1. cubic yttrium sesquioxide (No. 206), (Al(Y) + Al(Y)) complex, charge 0, C1 symmetry, local vibrational mode: the highest of 3, mainly a stretch of O-Al: r2SCAN meta-GGA (remark: its lab check passed, but had no case like this; the structure may be metastable in r2SCAN) ¹⁶O → ¹⁸O isotope shift of the harmonic frequency for an O atom 1.82 Å from the defect Al atom -6.9 cm-1
2. α-gallium mononitride, (As(N) + Be(i)) complex, charge +2, Cs symmetry, local vibrational mode: the 6th highest of 7, in a phonon gap: r2SCAN meta-GGA (remark: its lab check passed, but had no case like this) isotopic shift in harmonic frequency on replacing ¹⁴N with ¹⁵N at a site 1.71 Å from the defect's Be -5.1 cm-1